## Ag5SbS4 (#9)
r²SCAN+rVV10 results
crystallographic density D_x: 6.37 g/cc
energy relative to competing phases: 5 meV per atom
cohesive energy (E_coh): 3.27 eV/atom
measured: Ag5SbS4 (stephanite, Cmc21): density 6.271 g/cm³ (natural mineral, specific gravity)

## La7PBr12 (#148)
r²SCAN+rVV10 results
crystallographic density D_x: 4.75 g/cc
energy relative to competing phases: 26 meV per atom
cohesive energy (E_coh): 4.61 eV/atom

## Zr2BeAs (P21/m)
r²SCAN results
crystallographic density D_x: 6.50 g/cc
energy relative to competing phases: -29 meV per atom
cohesive energy (E_coh): 5.40 eV/atom
DOS at E_F: 0.46 per eV per atom

## TiV2O4 (#227)
r²SCAN+U results
crystallographic density D_x: 4.59 g/cc
energy relative to competing phases: -3 meV per atom

## Gd2MoO6 (#142)
r²SCAN+U results
crystallographic density D_x: 7.00 g/cc
energy relative to competing phases: 11 meV per atom

## CaTiAs2 (#166)
r²SCAN results
crystallographic density D_x: 4.66 g/cc
energy relative to competing phases: -10 meV per atom
cohesive energy (E_coh): 4.31 eV/atom
DOS at E_F: 0.20 per eV per atom

## Li2Tl2GeTe4 (#72)
r²SCAN+rVV10 results
crystallographic density D_x: 6.04 g/cc
energy relative to competing phases: 34 meV per atom
cohesive energy (E_coh): 2.97 eV/atom

## Cu2SiSe3 (#9)
r²SCAN results
crystallographic density D_x: 5.25 g/cc
energy relative to competing phases: 19 meV per atom
cohesive energy (E_coh): 3.69 eV/atom
measured: density 5.15 g/cm³ (β, monoclinic)